| Formula | Symmetry | System | Theory | Remark | Result |
|---|---|---|---|---|---|
| Ga$_5$Al$_2$P$_4$As$_3$ | R3m | Ge on the Al site (next to 1 As and 3 P), 1 in 6 | r2SCAN | - | lattice constant a 3.934 Å; lattice constant c 67.15 Å; mean distance from the doped site to its 4 nearest neighbours 2.462 Å; change in volume per atom 0.334 % |
| FeIn$_2$O$_4$ | I4$_1$/amd | Cu on the Fe site, 1 in 4 | PBEsol | - | lattice constant a 6.319 Å; lattice constant c 8.949 Å; mean distance from the doped site to its 4 nearest neighbours 2.072 Å; change in volume per atom -0.391 % |
| double perovskite NaLa$_2$RuO$_6$ | - | Ba on the La site, 1 in 8 | r2SCAN | not the ground state | lattice constant a 5.638 Å; lattice constant b 5.911 Å; lattice constant c 9.823 Å; mean distance from the doped site to its 8 nearest neighbours 2.753 Å; change in volume per atom 0.815 % |
| Cu3FeSe4 | P-43m | Cr substituting for Fe, 1 in 4 | PBEsol | - | lattice constant a 5.443 Å; mean distance from the doped site to its 4 nearest neighbours 2.319 Å; change in volume per atom 0.228 % |
| Au2Ga2Sb | P63/mmc | - | r2SCAN | - | lattice constant a 4.322 Å; lattice constant c 12.97 Å |
| Ti$_6$CO$_2$ | P-31m | N on the O site, 1 in 6 | r2SCAN | - | lattice constant a 5.195 Å; lattice constant c 4.793 Å; mean distance from the doped site to its 6 nearest neighbours 2.096 Å; change in volume per atom 0.107 % |
| PbCd$_2$Se$_3$ | C2/c | - | HSE06 | - | lattice constant a 7.144 Å; lattice constant b 12.48 Å; lattice constant c 7.127 Å; density 7.389 g/cm³; mean distance to the nearest neighbour 2.828 Å; β of the conventional cell 108.8 ° |
| Ni$_3$CuAl$_6$ | P3m1 | Zn on the Cu site, 1 in 4 | r2SCAN | - | lattice constant a 4.041 Å; lattice constant c 9.782 Å; mean distance from the doped site to its 11 nearest neighbours 2.612 Å; change in volume per atom 0.640 % |
| Y$_3$Ag$_4$InS$_8$ | C2/m | Co on the Ag site (site 1 of 3), 1 in 8 | PBEsol | - | lattice constant a 13.81 Å; lattice constant b 7.976 Å; lattice constant c 8.699 Å; mean distance from the doped site to its 2 nearest neighbours 2.154 Å; change in volume per atom -0.624 % |
| Au5Sn | R32 | Re substituting for Sn, 1 in 4 | r2SCAN | - | lattice constant a 5.081 Å; lattice constant c 14.51 Å; mean distance from the doped site to its 12 nearest neighbours 2.867 Å; change in volume per atom -1.982 % |
| ZrIrP | P31m | Fe substituting for Ir, 1 in 9 | r2SCAN | - | lattice constant a 6.405 Å; lattice constant c 3.898 Å; mean distance from the doped site to its 12 nearest neighbours 2.755 Å; change in volume per atom -0.645 % |
| Ag$_4$Al$_5$ | C2/m | - | r2SCAN | - | lattice constant a 9.136 Å; lattice constant b 3.078 Å; lattice constant c 11.26 Å |